Calculated properties

Task: estimate the r²SCAN result for AlGa₂N₃ in Cmc2₁ (temperature: 300, grain: 20).
Answer: LTC in the direction of easiest heat flow at 300 K from the phonon Boltzmann equation at the r2SCAN level 123.78 W/mK, average lattice thermal conductivity κ_L at 300 K without isotope scattering (Boltzmann transport equation, r2SCAN) 125.77 W/mK, τ_4ph⁻¹/τ_tot⁻¹ for heat-carrying modes (r2SCAN-BTE, T = 300 K) 2.5 %, cutoff MFP giving half of the total lattice thermal conductivity at 300 K by the BTE with the r2SCAN meta-GGA 654.9 nm, lattice thermal conductivity κ_a at 300 K from r2SCAN BTE calculations 111.88 W/mK and component of the lattice thermal conductivity tensor along b at 300 K (DFT-r2SCAN, BTE) 120.48 W/mK

Task: estimate the HSE06 result for ZnBeTe2 in P-4m2.
Answer: HSE06 lattice thermal conductivity in the a direction at 300 K from the phonon BTE 21.64 W/mK, HSE06 phonon thermal conductivity in the b direction at 300 K from Boltzmann transport theory 21.64 W/mK, phonon thermal conductivity along c at 300 K from Boltzmann transport calculations with the HSE06 hybrid functional 18.03 W/mK, Λ_50 at 300 K (phonon BTE, HSE06) 114.5 nm, mean phonon thermal conductivity κ_ph at 300 K for isotopically pure material (Boltzmann transport, HSE06) 22.40 W/mK and τ_4ph⁻¹/τ_tot⁻¹ for heat-carrying phonons at T = 300 K (HSE06, Boltzmann equation) 11.0 %

Q: What does PBEsol give for CrB-type manganese monoboride?
A: The mean spin polarisation of the phonon-limited current is -2 %, the highest spin polarisation of the phonon-limited conductivity along any direction is 41 %, the magnitude of the average transport spin polarization (electron–phonon scattering only) is 2 % and the smallest principal value of the phonon-limited resistivity tensor at 300 K is 16.98 μΩ·cm.

Q: What does r²SCAN give for PoO₂ (polonium dioxide) in Fm-3m (remark: without LO-TO splitting)?
A: The maximum zone-center phonon frequency (no LO-TO splitting) is 465 1/cm.